{"compound": "Y₂VMoSi₂C", "space_group": "Cm", "method": "r²SCAN", "nearest neighbours (V–C) [Å]": 1.94, "nearest neighbours (Mo–C) [Å]": 2.04, "nearest neighbours (Si–Si) [Å]": 2.48, "nearest neighbours (Y–C) [Å]": 2.58}